Relaxed structures from a DFT study of interstitial Ga near the interface of amorphous HfO2 on amorphous In3GaZn2O8

They can include metastable forms and reference structures, such as a clean host or a free molecule. Learned potentials proposed many of the starting structures, and made any amorphous part.

A periodic cell (Ga11Hf40In30O160Zn20, charge +1), relaxed in r2SCAN:
261
Lattice="11 0 0 0 11 0 0 0 26.6804" pbc="T T T"
Ga 2.089 5.901 0.019
O 4.056 5.612 0.291
In 1.598 9.21 0.258
O 4.803 0.041 0.554
O 3.403 8.225 0.688
Ga 0.614 3.838 0.832
In 9.565 1.652 0.859
O 10.404 5.33 0.93
O 0.813 1.994 1.024
Zn 5.083 1.834 1.188
O 0.164 7.87 1.168
O 7.374 9.637 1.429
O 6.866 5.241 1.478
Zn 6.848 7.364 1.457
O 8.744 7.269 1.557
In 9.574 9.302 1.81
In 4.832 9.478 1.919
O 0.753 10.163 1.986
Ga 0.675 6.293 2.216
In 3.722 6.498 2.185
Zn 7.237 0.357 2.325
In 1.868 0.895 2.361
In 8.79 5.225 2.355
O 9.237 0.331 2.459
O 6.523 2.245 2.534
O 1.345 4.35 2.52
O 3.611 2.103 2.564
Zn 5.881 4.032 2.59
O 9.327 3.17 2.731
O 5.373 7.596 2.812
O 3.156 10.271 3.076
O 2.04 7.091 3.234
O 4.507 4.97 3.505
O 5.836 10.626 3.539
Zn 3.015 3.652 3.586
O 10.445 5.984 3.644
In 1.52 9.029 3.697
Zn 4.326 0.734 3.901
O 10.251 9.097 3.914
Zn 7.897 2.437 3.971
O 0.692 1.504 4.119
In 0.023 3.736 4.098
O 7.824 5.582 4.249
In 10.049 0.178 4.476
In 5.786 6.571 4.723
In 9.251 7.388 4.719
O 8.089 0.686 4.943
O 7.287 8.073 4.921
O 1.905 3.751 5.197
In 6.684 9.942 5.357
O 3.549 1.389 5.469
O 7.072 3.088 5.661
O 9.781 3.739 5.703
O 3.867 6.914 5.696
O 1.843 9.108 5.732
Ga 8.051 4.669 5.904
In 1.593 1.585 6.168
O 4.746 9.752 6.33
O 10.843 0.207 6.44
In 2.67 5.313 6.388
O 6.287 5.48 6.418
O 9.886 8.052 6.577
Ga 3.388 8.48 6.552
Ga 4.238 0.447 6.917
Zn 5.512 3.575 6.941
Zn 0.353 9.279 6.945
In 7.657 1.447 6.957
O 7.498 10.379 7.218
O 5.585 1.578 7.42
O 8.804 5.415 7.457
O 1.003 5.651 7.506
O 3.846 4.22 7.622
In 10.569 4.095 7.724
O 2.703 0.422 7.883
O 0.868 2.403 7.976
Ga 9.142 7.157 7.96
O 9.097 2.365 8.085
Zn 6.416 6.07 8.224
O 2.914 8.139 8.309
In 10.411 0.668 8.524
O 6.366 4.093 8.837
O 7.527 7.616 8.768
O 0.518 9.82 8.835
Zn 1.471 6.813 9.019
In 7.042 9.734 9.119
O 10.403 7.079 9.305
Zn 5.437 1.339 9.434
Zn 2.179 2.009 9.366
In 2.657 9.886 9.491
O 4.958 10.414 9.597
O 7.303 1.198 9.707
In 4.362 4.489 9.661
O 9.086 10.066 9.724
In 8.039 3.362 9.775
O 10.045 4.296 9.819
O 4.026 2.467 9.933
O 5.311 6.448 9.859
O 2.669 5.71 10.255
Ga 10.523 8.856 10.255
O 10.468 1.253 10.5
O 2.332 0.507 10.748
O 1.332 8.078 10.707
Ga 9.8 5.963 10.8
In 7.029 7.118 11.046
In 3.787 7.277 11.065
In 8.582 0.582 11.24
O 1.684 3.015 11.213
O 8.012 5.3 11.185
O 6.64 9.144 11.175
O 9.166 7.711 11.357
In 10.634 3.078 11.592
O 3.532 9.207 11.625
Ga 5.144 10.17 11.577
Zn 0.781 0.423 11.838
O 8.524 2.713 11.774
In 3.577 1.954 11.964
O 4.084 4.129 12.083
In 2.051 4.852 12.12
O 10.817 9.743 12.088
O 5.449 0.923 12.247
O 10.887 5.291 12.185
O 5.388 6.833 12.558
In 1.368 8.405 12.791
Zn 8.073 4.243 12.896
O 8.085 10.735 13.032
O 10.839 1.544 13.148
In 9.147 8.839 13.124
O 2.577 6.639 13.23
Ga 5.013 5.161 13.252
O 2.635 1.025 13.606
O 5.213 9.884 13.691
O 6.414 4.134 13.784
O 10.729 7.558 13.889
O 1.242 3.974 13.967
Zn 5.871 8.084 14.039
O 7.725 7.729 14.064
Hf 6.38 0.436 14.211
O 9.216 4.638 14.402
Hf 10.991 5.639 14.376
Zn 3.399 10.393 14.382
Zn 9.79 0.754 14.659
Hf 1.189 2.075 14.685
O 2.237 8.812 14.713
O 4.335 5.324 14.992
O 5.207 1.955 15.072
Hf 3.157 7.006 15.331
O 0.513 0.003 15.382
O 8.105 0.413 15.387
Zn 8.282 6.738 15.556
O 10.425 2.451 15.661
Hf 5.831 3.912 15.743
O 4.886 8.026 15.716
O 1.497 5.952 15.847
O 2.473 2.391 16.233
O 5.863 10.784 16.194
O 7.494 2.805 16.339
O 9.995 5.98 16.261
Hf 9.245 3.894 16.41
O 6.975 5.449 16.37
O 3.157 10.704 16.368
Hf 1.344 9.764 16.651
Hf 4.352 1.244 16.819
O 7.626 7.956 17.048
Hf 7.819 0.92 17.294
O 4.672 3.442 17.345
O 2.521 7.84 17.309
O 10.822 8.294 17.321
Hf 5.832 8.979 17.276
O 0.134 4.124 17.583
O 9.544 10.693 17.624
Hf 0.61 6.406 17.651
Hf 2.001 3.303 17.922
O 8.625 4.643 18.208
O 5.949 1.305 18.282
O 9.216 2.061 18.284
Hf 7.067 6.017 18.34
Hf 9.066 8.825 18.289
O 5.288 7.329 18.392
O 7.275 10.081 18.501
O 1.36 10.626 18.501
O 3.37 1.873 18.678
O 2.181 5.188 18.717
O 4.624 9.81 18.774
O 0.868 2.107 19.075
Hf 3.486 8.082 19.181
Hf 10.485 0.536 19.261
Hf 5.205 3.002 19.398
Hf 10.052 3.657 19.429
O 6.054 4.772 19.415
O 10.65 5.849 19.506
O 8.332 7.195 19.463
O 1.428 7.698 19.731
O 10.105 9.436 19.898
Hf 2.572 0.581 20.074
Hf 6.192 10.982 20.139
O 6.771 2.233 20.487
Hf 1.494 5.749 20.622
O 3.657 6.648 20.594
O 9.87 1.934 20.718
O 8.682 4.453 20.726
O 2.914 9.597 20.738
O 4.52 1.046 20.769
O 0.706 0.119 21.003
O 0.49 3.988 21.037
O 4.224 3.689 21.062
Hf 9.238 6.326 21.122
O 7.916 10.831 21.071
Hf 0.68 9.052 21.179
O 2.274 1.923 21.658
O 5.762 9.585 21.672
Hf 7.455 3.385 21.938
O 0.056 6.957 21.868
Hf 0.324 2.097 22.111
Hf 4.38 5.507 22.113
O 7.922 7.556 22.058
O 6.375 5.099 22.384
O 2.265 5.704 22.51
Hf 7.883 9.522 22.527
Hf 4.073 2.167 22.605
Hf 3.98 9.201 22.625
O 10.027 9.326 22.668
O 1.92 8.615 22.834
O 8.846 5.38 23.053
O 3.879 0.141 23.173
O 6.115 2.272 23.191
O 8.825 2.568 23.227
O 4.782 7.277 23.238
O 4.006 4.062 23.53
O 0.535 0.646 23.722
Hf 1.19 6.931 23.702
O 0.382 3.187 23.844
Hf 7.199 6.51 23.759
O 8.443 10.818 24.152
O 7.084 8.525 24.281
Hf 9.667 4.156 24.487
Hf 10.388 10.15 24.523
Hf 7.435 1.638 24.654
O 3.224 2.035 24.786
O 3.913 9.176 24.752
O 6.034 0.134 24.921
O 10.88 5.878 24.893
O 5.681 5.687 25.045
O 2.682 6.498 25.029
O 0.462 8.43 25.191
Hf 4.016 0.142 25.27
Hf 1.026 1.795 25.406
O 7.934 3.478 25.373
Hf 3.957 4.011 25.491
O 8.312 6.177 25.489
Hf 4.527 7.372 25.485
O 10.556 0.454 26.045
Hf 7.229 9.812 26.013
O 2.158 0.054 26.126
O 9.169 9.047 26.112
O 10.395 3.117 26.166
O 2.028 3.915 26.219
Zn 6.818 4.668 26.338
Hf 9.914 7.078 26.311
O 5.369 3.008 26.375
O 7.814 0.896 26.596
O 5.931 8.253 26.644

A periodic cell (Ga11Hf40In30O160Zn20, charge +2, net moment 1 μB), relaxed in r2SCAN:
261
Lattice="11 0 0 0 11 0 0 0 26.6804" pbc="T T T"
O 5.853 8.264 0.053
In 1.478 9.522 0.072
Ga 2.238 6.591 0.243
O 4.005 5.763 0.382
O 3.163 8.266 0.463
O 5.07 10.888 0.493
Ga 0.643 4.009 0.672
O 10.235 5.234 0.733
O 0.611 7.49 0.846
In 9.511 1.783 0.975
Zn 5.011 1.742 1.173
O 6.905 5.293 1.473
Zn 6.897 7.384 1.523
O 7.406 9.57 1.462
O 1.785 5.269 1.62
O 8.905 7.316 1.56
In 9.516 9.399 1.778
O 0.54 2.619 1.915
In 4.704 9.295 1.851
O 0.608 10.104 1.877
In 1.796 0.941 2.126
In 8.832 5.199 2.335
Zn 7.144 0.264 2.384
O 9.177 0.375 2.505
O 3.582 1.986 2.545
O 6.453 2.123 2.513
Zn 6.022 3.962 2.514
In 3.703 6.035 2.545
Ga 0.657 6.493 2.475
O 9.107 3.147 2.762
O 5.273 7.43 2.783
O 3.045 10.259 2.865
O 2.117 7.256 3.291
O 5.724 10.446 3.492
O 10.476 5.839 3.642
O 4.736 4.685 3.745
In 1.483 9.165 3.724
Zn 4.205 0.51 3.87
O 10.245 9.01 3.858
Zn 7.769 2.374 3.999
In 0.044 3.387 3.984
Zn 3.463 3.137 4.133
O 0.722 1.217 4.233
O 7.904 5.589 4.26
In 9.924 0.071 4.528
O 1.92 4.113 4.664
In 9.238 7.328 4.718
In 5.838 6.557 4.757
O 7.298 8.085 4.81
O 7.962 0.624 4.947
In 6.633 9.899 5.348
O 3.497 1.457 5.395
O 9.85 3.637 5.64
O 3.853 6.954 5.634
O 7.086 3.076 5.694
O 1.83 9.337 5.761
Ga 8.14 4.609 5.882
O 4.684 9.807 6.233
In 1.499 1.055 6.257
In 2.609 5.325 6.252
O 6.377 5.506 6.435
O 10.613 0.017 6.521
Ga 3.358 8.51 6.515
O 9.899 7.93 6.573
Ga 4.268 0.5 6.881
Zn 5.546 3.635 6.918
In 7.626 1.401 6.994
Zn 0.314 9.151 7.016
O 7.415 10.332 7.23
O 5.564 1.621 7.424
O 3.835 4.258 7.494
O 8.868 5.3 7.457
O 1.01 5.557 7.486
In 10.609 3.971 7.691
O 2.745 0.303 7.843
O 0.863 2.237 7.916
Ga 9.158 7.04 7.97
O 9.085 2.331 8.084
Zn 6.383 6.07 8.244
O 2.855 8.114 8.243
In 10.303 0.579 8.585
O 6.336 4.088 8.835
O 7.559 7.556 8.778
O 0.515 9.783 8.864
Zn 1.481 6.746 8.992
In 7.029 9.67 9.132
O 10.434 7.035 9.305
Zn 5.414 1.314 9.449
Zn 2.117 1.972 9.378
In 2.658 9.809 9.524
In 4.308 4.475 9.575
O 4.951 10.383 9.606
O 7.289 1.187 9.683
O 9.066 10.033 9.739
In 8.031 3.365 9.758
O 10.062 4.249 9.811
O 3.982 2.453 9.884
O 5.283 6.44 9.866
O 2.655 5.672 10.245
Ga 10.526 8.812 10.271
O 10.435 1.218 10.53
O 2.321 0.471 10.73
O 1.362 8.05 10.707
Ga 9.814 5.922 10.792
In 7.024 7.077 11.054
In 3.771 7.22 11.128
O 1.661 2.976 11.203
O 8.022 5.27 11.172
O 6.642 9.106 11.185
In 8.529 0.574 11.252
O 9.179 7.676 11.35
In 10.61 3.049 11.598
O 3.54 9.176 11.641
Ga 5.147 10.139 11.585
Zn 0.773 0.403 11.842
O 8.495 2.695 11.77
In 3.571 1.932 11.938
O 4.069 4.094 12.084
In 2.043 4.811 12.114
O 10.821 9.714 12.086
O 5.448 0.904 12.232
O 10.887 5.26 12.188
O 5.403 6.798 12.575
In 1.374 8.389 12.794
Zn 8.066 4.223 12.898
O 8.072 10.709 13.04
In 9.148 8.818 13.115
O 10.842 1.533 13.159
O 2.602 6.623 13.206
Ga 5.002 5.121 13.251
O 2.639 1.015 13.596
O 5.221 9.874 13.702
O 6.414 4.116 13.794
O 10.736 7.537 13.882
O 1.254 3.965 13.972
Zn 5.877 8.068 14.044
O 7.731 7.717 14.07
Hf 6.378 0.434 14.212
O 9.212 4.621 14.403
Hf 10.989 5.622 14.369
Zn 3.402 10.387 14.375
Zn 9.799 0.753 14.667
Hf 1.203 2.066 14.685
O 2.245 8.802 14.712
O 4.332 5.315 14.994
O 5.207 1.954 15.085
Hf 3.166 7.001 15.329
O 0.52 0 15.386
O 8.106 0.436 15.382
Zn 8.281 6.736 15.566
O 10.443 2.454 15.669
O 4.892 8.022 15.727
Hf 5.829 3.919 15.753
O 1.501 5.955 15.838
O 2.48 2.39 16.242
O 5.877 10.793 16.208
O 9.996 5.978 16.255
O 7.495 2.817 16.352
Hf 9.252 3.887 16.407
O 6.958 5.465 16.381
O 3.168 10.703 16.364
Hf 1.356 9.766 16.65
Hf 4.355 1.248 16.826
O 7.632 7.961 17.064
Hf 7.82 0.93 17.29
O 2.519 7.844 17.315
O 10.82 8.302 17.326
Hf 5.838 8.986 17.279
O 4.672 3.456 17.36
O 0.142 4.142 17.588
Hf 0.605 6.413 17.632
O 9.544 10.704 17.623
Hf 2.015 3.323 17.921
O 8.629 4.665 18.206
O 5.961 1.322 18.298
O 9.23 2.081 18.269
Hf 7.065 6.032 18.348
Hf 9.07 8.839 18.298
O 5.285 7.346 18.407
O 7.28 10.093 18.512
O 1.366 10.645 18.496
O 3.378 1.893 18.685
O 2.181 5.216 18.719
O 4.625 9.831 18.777
O 0.881 2.131 19.084
Hf 10.499 0.558 19.242
Hf 3.486 8.104 19.179
Hf 5.213 3.017 19.409
Hf 10.049 3.684 19.414
O 6.056 4.79 19.431
O 10.648 5.888 19.508
O 8.318 7.22 19.494
O 1.428 7.739 19.756
O 10.103 9.466 19.906
Hf 6.194 0 20.134
Hf 2.586 0.603 20.073
O 6.78 2.274 20.513
Hf 1.496 5.793 20.611
O 3.647 6.678 20.608
O 9.864 1.962 20.708
O 8.692 4.484 20.727
O 2.925 9.628 20.748
O 4.538 1.07 20.768
O 0.713 0.153 20.994
O 0.501 4.017 21.014
O 4.231 3.722 21.082
Hf 9.237 6.35 21.124
O 7.907 10.854 21.097
Hf 0.671 9.09 21.19
O 2.297 1.946 21.655
O 5.773 9.581 21.674
O 0.043 6.977 21.887
Hf 0.345 2.159 22.049
Hf 7.462 3.441 21.953
Hf 4.364 5.523 22.119
O 7.948 7.584 22.121
O 6.363 5.152 22.391
O 2.256 5.722 22.517
Hf 7.837 9.556 22.546
Hf 4.094 2.21 22.619
Hf 3.968 9.233 22.607
O 10.023 9.362 22.682
O 1.927 8.624 22.832
O 8.813 5.342 23.079
O 3.926 0.155 23.159
O 6.134 2.357 23.231
O 8.812 2.609 23.275
O 4.744 7.311 23.268
O 3.995 4.122 23.577
O 0.517 0.673 23.681
Hf 1.191 6.939 23.694
O 0.375 3.246 23.792
Hf 7.179 6.538 23.765
O 8.432 10.859 24.149
O 7.002 8.568 24.344
Hf 9.674 4.181 24.532
Hf 10.332 10.202 24.51
O 3.247 2.018 24.64
Hf 7.475 1.697 24.659
O 3.865 9.255 24.766
O 6.052 0.226 24.888
O 10.866 5.902 24.871
O 5.66 5.728 25.082
O 2.635 6.453 25.109
O 0.445 8.504 25.13
Hf 4.092 0.199 25.259
Hf 1.114 1.836 25.256
O 8.002 3.475 25.523
Hf 3.853 4.13 25.547
O 8.286 6.216 25.467
Hf 4.537 7.428 25.457
O 10.515 2.912 26.148
O 9.165 9.094 26.147
Hf 7.157 9.872 26.075
O 10.894 0.348 26.154
O 2.022 3.603 26.19
Zn 6.767 4.676 26.338
Hf 9.88 7.079 26.292
O 2.402 0.449 26.53
O 5.244 3.09 26.464
O 7.924 0.868 26.569

A periodic cell (Ga11Hf40In30O160Zn20, charge +2, net moment 1 μB), relaxed in r2SCAN:
261
Lattice="11 0 0 0 11 0 0 0 26.6804" pbc="T T T"
In 1.554 9.347 0.137
O 4.997 0.024 0.43
O 3.361 8.32 0.429
Ga 0.655 3.958 0.79
O 3.974 5.394 0.812
O 10.413 5.391 0.85
In 9.548 1.73 0.874
O 0.292 7.83 1.007
Zn 5.036 1.798 1.183
Zn 6.831 7.266 1.286
O 6.901 5.285 1.413
O 7.314 9.728 1.415
O 8.76 7.329 1.496
Ga 3.623 6.955 1.609
O 0.46 2.356 1.749
In 9.486 9.374 1.75
In 5.012 9.475 1.829
Zn 5.341 4.25 1.938
O 0.634 10.21 1.858
In 1.901 0.902 1.98
Ga 0.465 6.417 2.175
Zn 7.182 0.474 2.349
O 9.172 0.381 2.442
O 6.446 2.337 2.416
In 8.763 5.232 2.367
O 1.355 4.727 2.45
O 3.591 1.958 2.604
O 5.13 7.445 2.629
O 9.182 3.221 2.791
O 2.159 7.238 2.83
O 3.105 10.141 2.797
O 5.78 10.594 3.506
O 10.415 6.148 3.637
In 1.413 9.141 3.582
O 4.647 4.66 3.751
O 10.195 9.137 3.846
Zn 4.101 0.376 3.902
Zn 7.63 2.545 3.916
In 0.109 3.401 3.887
In 2.735 5.542 3.901
O 0.745 1.33 4.27
Zn 3.713 2.958 4.32
O 7.872 5.582 4.29
In 9.935 0.204 4.461
In 5.826 6.408 4.592
O 7.17 8.067 4.649
In 9.16 7.452 4.678
O 7.96 0.69 4.895
O 2.076 3.95 5.073
In 6.636 9.893 5.302
O 3.527 1.347 5.449
O 9.964 3.741 5.611
O 3.574 6.736 5.555
O 1.745 9.13 5.624
O 7.131 3.112 5.732
Ga 8.227 4.607 5.853
O 4.639 9.677 6.168
In 1.497 1.15 6.272
O 6.214 5.537 6.428
Ga 3.264 8.412 6.44
O 10.636 0.044 6.49
O 9.803 7.952 6.569
In 2.649 5.173 6.807
Ga 4.289 0.36 6.924
In 7.652 1.368 6.933
Zn 0.264 9.158 6.938
Zn 5.631 3.618 6.998
O 7.409 10.293 7.182
O 5.581 1.537 7.397
O 8.802 5.279 7.478
O 0.898 5.566 7.647
In 10.559 3.933 7.716
O 2.714 0.214 7.802
O 3.917 4.024 7.764
O 0.902 2.265 7.96
Ga 9.132 7.022 7.969
O 9.098 2.286 8.06
Zn 6.352 6.074 8.232
O 2.846 8.031 8.191
In 10.32 0.54 8.58
O 7.537 7.543 8.784
O 0.497 9.722 8.822
O 6.388 4.071 8.877
Zn 1.436 6.762 9.116
In 7.028 9.647 9.104
O 10.372 7.022 9.332
Zn 5.439 1.266 9.428
Zn 2.146 1.973 9.419
In 2.641 9.76 9.491
O 4.948 10.338 9.558
O 7.309 1.148 9.683
O 9.063 10.01 9.725
In 8.056 3.305 9.778
O 10.047 4.212 9.833
In 4.44 4.4 9.803
O 5.312 6.406 9.907
O 4.025 2.369 9.964
O 2.692 5.644 10.272
Ga 10.495 8.792 10.27
O 10.432 1.196 10.522
O 2.309 0.423 10.712
O 1.345 8.041 10.699
Ga 9.792 5.894 10.816
In 7.043 7.073 11.072
O 1.682 2.945 11.228
O 8.017 5.246 11.204
In 3.797 7.191 11.167
O 6.649 9.105 11.169
In 8.532 0.53 11.261
O 9.168 7.66 11.384
In 10.619 3.02 11.617
O 3.539 9.156 11.61
Ga 5.149 10.113 11.576
Zn 0.771 0.372 11.834
O 8.501 2.654 11.791
In 3.576 1.867 11.975
O 4.108 4.078 12.091
In 2.052 4.786 12.131
O 10.819 9.687 12.081
O 5.465 0.867 12.234
O 10.896 5.236 12.189
O 5.426 6.79 12.598
In 1.377 8.37 12.796
Zn 8.075 4.191 12.915
In 9.163 8.796 13.149
O 8.089 10.68 13.058
O 10.854 1.502 13.156
O 2.621 6.609 13.194
Ga 5.024 5.117 13.278
O 2.642 0.968 13.611
O 5.222 9.843 13.691
O 6.424 4.102 13.812
O 10.751 7.511 13.885
O 1.26 3.937 13.973
O 7.743 7.698 14.097
Zn 5.894 8.055 14.076
Hf 6.38 0.407 14.223
O 9.229 4.586 14.411
Hf 10.995 5.596 14.382
Zn 3.42 10.346 14.397
Zn 9.797 0.73 14.665
Hf 1.205 2.033 14.698
O 2.248 8.776 14.708
O 4.332 5.299 15.001
O 5.217 1.938 15.086
Hf 3.17 6.989 15.344
O 8.105 0.426 15.392
O 0.517 10.973 15.38
Zn 8.288 6.719 15.598
O 10.454 2.427 15.67
O 4.893 8.006 15.742
Hf 5.841 3.908 15.772
O 1.509 5.933 15.841
O 2.492 2.381 16.235
O 5.863 10.761 16.194
O 10.005 5.959 16.256
O 7.503 2.809 16.355
Hf 9.267 3.865 16.42
O 6.951 5.46 16.401
O 3.162 10.688 16.366
Hf 1.349 9.752 16.664
Hf 4.354 1.23 16.822
O 7.64 7.949 17.078
Hf 7.836 0.927 17.3
O 2.52 7.83 17.313
O 10.822 8.289 17.326
Hf 5.846 8.974 17.295
O 4.671 3.46 17.367
O 0.152 4.131 17.587
Hf 0.615 6.402 17.645
O 9.554 10.695 17.632
Hf 2.027 3.322 17.916
O 8.639 4.659 18.206
O 5.963 1.318 18.277
O 9.25 2.083 18.251
Hf 9.078 8.829 18.312
Hf 7.077 6.021 18.373
O 5.291 7.33 18.419
O 7.285 10.092 18.506
O 1.369 10.645 18.49
O 3.383 1.885 18.668
O 2.187 5.209 18.721
O 4.627 9.82 18.771
O 0.902 2.125 19.085
Hf 10.512 0.546 19.248
Hf 3.49 8.091 19.18
Hf 5.209 3.005 19.409
Hf 10.063 3.686 19.419
O 6.08 4.771 19.462
O 10.664 5.886 19.507
O 8.336 7.213 19.499
O 1.439 7.736 19.751
O 10.125 9.445 19.912
Hf 6.212 0.024 20.129
Hf 2.587 0.621 20.073
O 6.802 2.268 20.475
Hf 1.506 5.796 20.631
O 3.639 6.668 20.612
O 4.546 1.103 20.744
O 9.878 1.958 20.686
O 8.71 4.502 20.723
O 2.927 9.637 20.738
O 0.723 0.146 21
O 0.498 4.017 21.018
O 4.252 3.742 21.096
Hf 9.279 6.366 21.148
O 7.942 10.87 21.059
Hf 0.687 9.063 21.22
O 2.298 1.976 21.633
O 5.794 9.621 21.651
Hf 7.447 3.469 21.909
O 0.093 6.97 21.913
Hf 0.345 2.148 22.042
Hf 4.374 5.53 22.139
O 7.961 7.601 22.101
O 6.37 5.176 22.425
O 2.274 5.664 22.524
Hf 7.879 9.57 22.512
Hf 4.077 2.261 22.636
Hf 3.975 9.296 22.558
O 10.044 9.377 22.678
O 1.969 8.576 22.829
O 3.921 0.214 23.119
O 8.831 5.402 23.054
O 6.13 2.362 23.169
O 8.833 2.632 23.19
O 4.758 7.38 23.206
O 4.032 4.146 23.625
O 0.556 0.681 23.675
O 0.385 3.254 23.783
Hf 7.199 6.573 23.77
Hf 1.346 6.887 23.801
O 8.457 10.875 24.115
O 7.032 8.604 24.29
Hf 9.678 4.211 24.477
Hf 10.372 10.226 24.507
Hf 7.482 1.699 24.572
O 3.187 2.052 24.65
O 3.8 9.321 24.704
O 6.035 0.239 24.824
O 10.886 5.928 24.853
O 5.647 5.842 25.143
O 2.832 6.339 25.129
O 0.481 8.519 25.137
Hf 4.048 0.258 25.224
Hf 1.06 1.894 25.265
Hf 4.484 7.527 25.327
O 7.958 3.507 25.378
O 8.318 6.227 25.462
Hf 3.727 4.305 25.604
Hf 7.18 9.926 26.001
O 10.751 0.494 26.094
O 10.462 3.091 26.142
O 9.163 9.142 26.112
Hf 9.924 7.147 26.239
O 1.999 3.586 26.296
Zn 6.776 4.667 26.266
O 2.311 0.346 26.451
O 7.881 0.936 26.5
O 5.168 3.252 26.546
O 5.881 8.32 26.636
